| compound | space group | functional | E_form [eV/atom] |
|---|---|---|---|
| AlNi5Sc2B2 | P4/mbm, No. 127 | r2SCAN | -0.56 |
| PuCaO2Br | P2_1/m, No. 11 | r²SCAN+U | -3.09 |
| AlTi5 | P-62m, No. 189 | r2SCAN | -0.16 |
| CuRuO4 | I41/a | r²SCAN+rVV10 | -0.77 |
| Ba3GeO5 | I4/mcm | r2SCAN | -2.74 |
| Mg3Ir2Ga9 | Immm | r2SCAN | -0.27 |
| Ga5Co10FeMn4 | R-3m, No. 166 | r2SCAN | -0.23 |
| Rh3Mg9La | C2/m, No. 12 | r2SCAN | -0.29 |